PBEsol gives the (110) surface of Hf3Zr2CN4 in I4mm (9.1 Å film) a surface energy γ of 1.66 J/m².
PBEsol gives MgSc2N(10-10) surface in P63/mmc (5.5-Å-thick slab) a surface energy γ of 1.41 J/m².